According to GGA-PBEsol, rhombohedral Hg2Zn3S2Te3 [R3m, No. 160] has an elastic constant C44 of 17.03 GPa, a Poisson's ratio (Hill average) of 0.336, a longitudinal speed of sound in a polycrystal of 3.467 km/s, a transverse speed of sound in a polycrystal of 1.722 km/s and an elastic Debye temperature of 192.3 K.
According to HSE, MnGaAl [P42/mmc] (remark: doubtful) has an elastic constant C44 of 53.52 GPa, a Poisson's ratio (Hill average) of 0.219, a longitudinal speed of sound in a polycrystal of 4.971 km/s, a transverse speed of sound in a polycrystal of 2.981 km/s and an elastic Debye temperature of 375.6 K.